MACE-MPA-0 (machine-learned potential) predicts that NbCo2Ge (space group Fm-3m) (remark: without LO-TO splitting) has a highest optical phonon frequency at Γ of 197 1/cm. PBEsol predicts that Pd2CoIn intermetallic (space group P4/mmm) (remark: without LO-TO splitting) has a highest optical phonon frequency at Γ of 217 1/cm. MACE-MPA-0 (machine-learned potential) predicts that Ta4Ru3 intermetallic (space group P6/mmm) (remark: without LO-TO splitting) has a highest optical phonon frequency at Γ of 290 1/cm. MACE-MPA-0 (machine-learned potential) predicts that Mg6Co2Ag intermetallic (space group P-3m1) (remark: without LO-TO splitting) has a highest optical phonon frequency at Γ of 295 1/cm.